compound  space group  system  method  remark  result
SrMgZnF6 (strontium magnesium zinc fluoride)  P312  +0.5% biaxial strain parallel to (0001)  r2SCAN  -  elastic strain energy 0.148 meV per atom; mean in-plane normal stress in the tension-positive convention 0.549 GPa
As2Sc3Te  P-3m1  -  MS1  -  atomic volume 22.3 Å3/atom
CoGe2F6  P-1  on the lattice of CrGe2F6  rev-vdW-DF2  -  mean NN distance 1.917 Å; average of the 4 shortest interatomic distances from the Co site 2.038 Å
O8P2RbTa  C2/m  -  SCAN  doubtful  hole effective mass (harmonic mean over directions) 3.505 m0